Calculated properties

DFT-PBEsol gives O-site Br in Fe2 O1 Se1 (space group Cmmm) (substituted fraction x = 1/8) a unit cell dimension a of 5.658 Å, a lattice parameter b of 5.597 Å, a lattice parameter c of 3.460 Å, an average bond length at the dopant site (4 nearest neighbors) of 2.357 Å and a volume change per atom of 3.937 %.
DFT-PBEsol predicts that the (11-20) surface plane of Al1 In1 N3 Sc1 (space group P3m1) (6.2 Å thick film) has a mean nearest-neighbor separation of 2.011 Å, a slab thickness d between the centres of the outermost atoms of 4.875 Å and a smallest interatomic separation of 1.901 Å.
r2SCAN+D3(BJ)-ATM gives a sheet of Sn3ZnO4 (space group Pmm2) (2 layers) (remark: doubtful) a VBM depth below vacuum of 4.96 eV.
DFT (LDA) predicts that neutral antisite W on the Mo sublattice (next to 6 S) in Mo1 S3 Se1 W1 (space group P3m1) (vs. pure elements, 36 atoms/cell) (remark: doubtful: it includes the strain energy of another functional's geometry) has a defect formation enthalpy ΔH_f of 0.17 eV.
DFT-PBE predicts that vacancy-ordered double perovskite Cs2TeCl6 has an ε_∞ (isotropic average) of 3.037.
revTPSS predicts that the (11-20) surface of MgHgSeTe (space group P3m1) (4.4 Å film) has a CBM depth below vacuum of 3.59 eV.
DFT (LDA) gives a (010) film of TiRe (about 9 Å thick ({110} on the underlying cubic axes), with Al for the outermost Ti) a work function φ of 4.82 eV.
DFT-PBEsol gives the (110) surface plane of Al2 Cu1 Ru1 (space group Cmme) (6.4 Å thick film) a density of states within about 0.2 eV of the Fermi energy of 0.509 states/eV per atom.
HSEsol predicts that the (010) surface plane of Ge1 Sb2 Sn1 Te5 (space group Cm) (6.2 Å thick film) has a CBM depth below vacuum of 3.93 eV.
PET-MAD-S 1.6+D3(BJ) (machine-learned potential) predicts that ordered Sb2S1.5Se1.5 (space group Pm) has a heat of formation of -0.33 eV/atom.
vdW-DF predicts that the (11-20) surface plane of Ag1 Au1 (space group R-3m) (7.2 Å thick film) has a work function φ of 4.62 eV.
HSE06@PBE gives the (100) surface of ZnCl2 (space group Pna21) (9.6 Å film) a VBM depth below vacuum of 8.19 eV.
PET-MAD-S 1.6+D3(BJ) (machine-learned potential) predicts that B4 P3 Sb1 (space group P-43m) has a mean atomic volume of 12.9 Å³/atom.
DFT-PBEsol gives HfZrGeTiO8 (space group P2) (remark: doubtful: it includes the strain energy of another functional's geometry) a heat of formation of -2.94 eV/atom.
DFT-PBE predicts that the (001) surface of MnGe (space group P213) (7.1 Å film) has a surface energy γ of 1.29 J m⁻².
rev-vdW-DF2 predicts that a 2D sheet of 1T-VTe2 (1L) has a heat of formation of -0.21 eV/atom.
DFT-PBE predicts that Li2MgC2O6 (space group R-3) has a hole effective mass (harmonic mean over directions) of 4.697 m_e, a c11 of 168.4 GPa, a c12 of 24.24 GPa, a c13 of -11.71 GPa, a c33 of 62.34 GPa and a c44 of 0.78 GPa.
DFT-PBEsol gives Au4 In6 K1 (space group P-6m2) a density of states within about 0.4 eV of the Fermi energy of 0.324 states/eV per atom.
DFT-PBEsol predicts that the (11-20) surface plane of C3 Hf2 N1 Zr2 (space group R-3m) (4.9 Å thick film) has a work function φ of 3.48 eV.
DFT-PBE predicts that the (11-20) surface plane of Fe1 Ni1 (space group P-6m2) (5.0 Å thick film) has a density of states within about 0.2 eV of the Fermi energy of 1.040 states/eV per atom, a spin polarisation in the vicinity of the Fermi level of -63.83 % and a maximum spin magnetic moment on a single atom of 2.968 Bohr magnetons.
DFT-PBEsol gives a neutral Cu interstitial in GaB2As3 (space group P3m1) (24-atom cell, from the pure elements) a defect formation enthalpy ΔH_f of 2.46 eV.
DFT-PBEsol gives the (100) surface plane of monoclinic Ga2O3 (18.2 Å thick film) a VBM depth below vacuum of 7.07 eV.
DFT-PBE predicts that Si2 Zr1 (space group Cmcm) has a density of states within about 0.2 eV of the Fermi energy of 0.222 states/eV per atom.
DFT-PBE predicts that the (110) surface of rock-salt SnTe (space group Fm-3m) (6.8 Å film) has a mean nearest-neighbor separation of 3.117 Å, a slab thickness d between the centres of the outermost atoms of 4.349 Å and a smallest interatomic separation of 3.092 Å.
DFT-PBE predicts that a neutral Br self-interstitial in Be1 Br2 (space group P3121) (Be-rich environment, 27 atoms per supercell) has a defect formation enthalpy ΔH_f of 2.89 eV.
SCAN predicts that the (10-10) surface plane of Al6 As5 Sb1 (space group P31m) (18.3 Å thick film) has a VBM depth below vacuum of 5.37 eV.
DFT-PBE predicts that Mo2 Re1 S8 W1 (space group Pmm2) has a density of states within about 0.4 eV of the Fermi energy of 0.234 states/eV per atom.
WC gives the (001) surface plane of Cu1 Ni1 (space group P4/nmm) (14.1 Å thick film) a magnetic moment per atom of 0.19 Bohr magnetons per atom.
PBE+D3(BJ) predicts that a 2D sheet of ordered Zr0.75Ti0.25Se2 (space group Pmm2) (2L) (remark: doubtful) has a CBM depth below vacuum of 5.26 eV.
DFT-HSE06 predicts that the (100) surface plane of ordered Cd0.8Zn0.2Te (space group Imm2) (9.2 Å thick film) has a VBM depth below vacuum of 5.82 eV.
DFT-r2SCAN gives the (11-20) surface plane of hexagonal VB2 (4.5 Å thick film) a density of states within about 0.2 eV of the Fermi energy of 0.476 states/eV per atom.
DFT-PBE gives the (11-20) surface plane of Ag1 Al1 (space group R-3m) (5.9 Å thick film) a density of states within about 0.2 eV of the Fermi energy of 0.316 states/eV per atom.